{"compound": "isolated Ru adatom on O-covered Mo(110) (0.5 ML O in threefold hollows, 2×1 structure)", "system": "adsorbate–surface reactions permitted", "method": "r2SCAN+rVV10", "remark": "this method missed its lab check; it reacts with the surface, and a lower structure may well be missing", "−E_ads, relative to the free atom (positive for stable adsorption) [eV]": 4.69}
{"compound": "(0001)-oriented β-Si3N4 with 6.0 NH2 and 6.0 NH surface species per nm²", "system": "band of the antisymmetric N-H stretch of weakly hydrogen-bonded NH2 bonded to Si (5 modes per cell) at the reacting site before the step N-H* + Hf(NEtMe)4 → N-Hf(NEtMe)3* + HNEtMe, 1.5 nm² surface cell", "method": "PBEsol", "remark": "not checked against measurements; rough, from few k-points", "per-cell infrared absorption intensity summed over x and y in the surface plane [km/mol]": 180}
{"compound": "amorphous In-Ga-Zn oxide (In:Ga:Zn = 2:1:2)", "system": "Zn atom (bonded to 3 O and 1 H; to 4 O without the defect; 1.99 Å from the defect) at an O vacancy holding one H (charge -1; as H on metal; the missing O was bonded to 2 In and 2 Zn; nearest metals Zn at 2.0 Å, In at 2.1 Å, In at 2.3 Å, Zn at 2.4 Å and Ga at 2.7 Å)", "method": "HSE06 on r2SCAN geometries", "remark": "such values missed their lab check; a learned potential made the glass; it may ionize in a larger cell; metals trap two of the electrons, and in HSE06 such forms are almost never as stable as charge +1", "⁶⁷Zn quadrupolar coupling constant C_Q [MHz]": 20.6}
{"compound": "adsorbed CH2C(O)CHC(CH2)O on Rh(211)", "method": "rev-vdW-DF2", "Bader net charge Q_ads [e]": -0.82, "work function shift on adsorption at 1 adsorbate per 1.07 nm² [eV]": -0.18, "maximum harmonic vibrational wavenumber of the adsorbate [1/cm]": 3104}
{"compound": "gas-phase oxidative addition Ru(PhEt) + SiH2Cl2 → RuH(SiHCl2)(PhEt)", "system": "PhEt: ethylbenzene", "method": "ωB97X-D3(BJ)", "length of the reacting Si–H bond in the second reactant [Å]": 1.47, "Si-H Mayer BO (reacting bond, reactant 2)": 0.94, "Hirshfeld partial charge on the Si atom of the second reactant [e]": 0.35}
{"compound": "CH3CH* → CH2CH* + H* on the Si-terminated (10-11) surface of hexagonal MoSi2", "method": "harmonic transition-state theory on r2SCAN+rVV10//rev-vdW-DF2", "remark": "the same calculation in rev-vdW-DF2 missed its lab check on barriers", "base-10 logarithm of the forward reaction rate constant in s⁻¹ at 200 °C": 4.6, "base-10 logarithm of the forward reaction rate constant in s⁻¹ at 300 °C": 6.0, "base-10 logarithm of the forward reaction rate constant in s⁻¹ at 400 °C": 7.0, "log10 of the reverse rate constant in s⁻¹ at 300 °C, per site at unit coverages": 5.8}
{"compound": "SiBr2I2 adsorbed on Si-terminated TiSi(210) (axes b < c < a)", "method": "optB88-vdW//rev-vdW-DF2", "remark": "the same calculation in rev-vdW-DF2 missed its lab check; an adsorbate has partly split; some starts fell apart, so it may be short-lived", "energy of adsorption (negative = exothermic) [eV]": -2.27, "energy of formation from HBr(g), SiH4(g), HI(g) and H2(g) [eV]": -5.17}
{"compound": "wurtzite GaN with Nd on 4.17% of the cation sites", "system": "stress-free, one quasi-random Ga46Nd2N48 cell, lowest unconstrained path found for polarization reversal in 48 formula units", "method": "HSE06 on r2SCAN+rVV10 geometries", "remark": "4f levels left out", "calculated band gap (at the transition state) [eV]": 2.98}
{"compound": "dissociation step *CH3CC → *CH3C + *C on the (0001) facet of Ru", "method": "rev-vdW-DF2", "stretched C–C distance of the dissociating bond in the transition state [Å]": 2.07, "imaginary frequency of the transition state (magnitude, rigid slab) [1/cm]": 280, "net QTAIM charge on the adsorbate in the transition state [e]": -0.79, "zero-point vibrational energy correction to the forward reaction barrier [eV]": -0.05}
{"compound": "GaMe3 adsorbed on amorphous Al2O3 with 7.2 F per nm²", "system": "0.90 intact molecules per nm²", "method": "r2SCAN+rVV10", "remark": "one small patch, and a learned potential made the glass; the surface is metastable, as it has a lower form; at best metastable, as a reacted form is lower in r2SCAN+rVV10; a bond of the surface opens", "surface distortion energy [eV]": 1.12, "ΔE_def of the adsorbate [eV]": 1.16, "interaction energy of adsorbate and substrate frozen in their adsorbed geometries [eV]": -3.25, "nonlocal correlation contribution to the adsorption energy (dispersion) [eV]": -0.40}
{"compound": "non-crystalline In–Ga–Zn oxide with [In]:[Ga]:[Zn] = 3:1:1", "system": "O atom (bonded to 1 In, 1 Ga and 1 Zn; 3.21 Å from the defect) at an O vacancy holding one H (charge -1; as H on metal; the missing O was bonded to 2 In and 2 Zn; nearest metals Zn at 2.0 Å, In at 2.3 Å, In at 2.4 Å, Ga at 2.5 Å and Zn at 2.6 Å)", "method": "HSE06 on r2SCAN geometries", "remark": "such values missed their lab check; a learned potential made the glass; it may ionize in a larger cell; metals trap two of the electrons, and in HSE06 such forms are almost never as stable as charge +1", "C_Q (e²qQ/h) of ¹⁷O [MHz]": 4.83}
{"compound": "gas-phase reaction Hf(SiCl3)(NMe2)3 → Hf(NMe2)3 + SiCl3", "method": "PBE0-D3(BJ)", "interatomic distance from hafnium to the silicon atom of the leaving ligand in the reactant [Å]": 2.730, "summed Wiberg-Mayer bond order to the departing ligand": 0.67, "reciprocal of the compliance constant of the bond that breaks [N/m]": 104, "net Bader charge on the leaving group in the reactant [e]": -0.64, "vertical bond dissociation energy, electronic energy only [kJ/mol]": 353}